Calculated properties

We ran GGA-PBE on In2AlP2As (P3m1) (under +1.5% of biaxial strain in the (0001) plane (on the ordered crystal's own axes)) and found that its cell parameter a is 4.224 Å and its cell parameter along the c axis is 10.07 Å.